InGeTe3 (R-3) | PET-MAD-S 1.6+D3(BJ) (machine-learned potential) (remark: without LO-TO splitting) | top zone-centre optical mode 285 cm^-1
NpSn3 (Pm-3m) | SevenNet-l3i5 (machine-learned potential) | largest normal-mode wavenumber at the simulation cell's Brillouin-zone center 135.4 cm^-1
RbBiV2O6 (I-42m) | rSCAN | near-Fermi-level density of states (DOS, window half-width ≈ 0.2 eV) 0.318 states/eV per atom | spin polarization around the Fermi energy 99.99 % | largest single-site spin moment (m_max) 1.077 μ_B
Na3AuTe2 (I4_132), uniaxial strain ∥ [111]: +3.6% | MACE-MPA-0 (machine-learned potential) | total energy per atom referenced to zero strain 3.247 meV per atom | axial stress under uniaxial loading (tensile positive) 0.885 GPa
Pd3Ag2Bi (Cmmm), using the Pd3Ag2Sn cell parameters | r2SCAN | mean nearest-neighbour (NN) spacing 2.753 Å | avg. NN distance at the Bi site (12 neighbors) 2.887 Å
Co2CuIn4 (C2/m), on the lattice of Co2CuAl4 | PBEsol+DMFT | largest long-lived d-shell local moment in the paramagnetic state 0.320 μ_B | largest instantaneous d-shell magnetic moment 1.349 μ_B | quasiparticle mass renormalization 1.530
C7H7ClO4 (P-1) | HSE06+D3 | calculated minimum direct band gap 3.930 eV
V4Mo3Ir (P4/mmm) | PBEsol | near-Fermi-level density of states (DOS, window half-width ≈ 0.2 eV) 0.880 states/eV per atom
Mn3AlTe6 (Pm), under 3 GPa pressure | r2SCAN | near-Fermi-level density of states (DOS, window half-width ≈ 0.2 eV) 0.438 states/eV per atom | spin polarization around the Fermi energy 29.48 % | largest single-site spin moment (m_max) 3.649 μ_B
SnSSe (Ima2), Ima2-ordered, unlike-pair fraction 71% | rVV10 | atomic volume 31.2 Å³ per atom
NaLi2LaP2 (P-3m1) | PBEsol | electron effective mass 0.41 m0
CdPtPd2 (P4/mmm) | PET-OMat-S (machine-learned potential) | elastic stiffness coefficient c44 73.71 GPa | ν (Hill average) 0.378 | speed of sound (longitudinal, polycrystalline) 3.954 km s⁻¹ | transverse acoustic velocity vT in polycrystalline form 1.750 km s⁻¹ | Debye temperature from elastic constants 231.6 K
Mo5Ni (C2/m) | PBEsol | lowest optical-branch frequency at the BZ center (negative for an imaginary mode) -60.61 cm^-1
SnSb2Te4 (R-3m), +1.5% strain along the [1-100] axis, no transverse cell relaxation | r2SCAN+rVV10 | total energy per atom referenced to zero strain 1.688 meV per atom | axial stress under uniaxial loading (tensile positive) 1.112 GPa
K4NiPdSe4 (C2/m) | r2SCAN | enthalpy of formation -1.01 eV/atom
MnFe3Co (I4mm) | MEAM (force field) | lowest optical-branch frequency at the BZ center (negative for an imaginary mode) 168.8 cm^-1
AgSn (P4mm) | LDA (remark: doubtful) | near-Fermi-level density of states (DOS, window half-width ≈ 0.2 eV) 0.298 states/eV per atom | ΔE relative to the CsCl-type structure -59.00 meV per atom
Ag2ReCl6 (Fm-3m) | evGW@r2SCAN | median of the optical transition energies 9.775 eV
MoMnIrGe (F-43m) | OFR2 (remark: doubtful) | atomic volume 13.7 Å³ per atom
Hf2Ir3Ni3 (Pmmm), -0.75% equibiaxial strain in (010) | r2SCAN | near-Fermi-level density of states (DOS, window half-width ≈ 0.2 eV) 0.780 states/eV per atom | total energy per atom referenced to zero strain 1.948 meV per atom | average in-plane normal stress (+ tensile, − compressive) -2.903 GPa
Cs2NiBrCl5 (I4mm), (001)-plane biaxial strain: +2.4%, cell clamped out of plane | MS0 (remark: doubtful) | electron effective mass 1.45 m0
In3Ga3AsN5 (Pm) | r2SCAN | atomic volume 15.6 Å³ per atom
antiperovskite Li3SeH | r2SCAN (remark: doubtful) | calculated minimum direct band gap 4.899 eV
Ti2Ag (I4/mmm), -1.5% uniaxial strain along [001] | LDA | near-Fermi-level density of states (DOS, window half-width ≈ 0.2 eV) 0.685 states/eV per atom | Fermi-surface average of vF 3.285 10⁵ m/s